DFT results

Compound & Symmetry & Functional & Bulk modulus [GPa] \\
\hline
WRuNi2 & P4/mmm & HSE06 hybrid DFT & 294 \\
CaSbN & P21/m & PET-OMAD-S (machine-learned potential) & 53 \\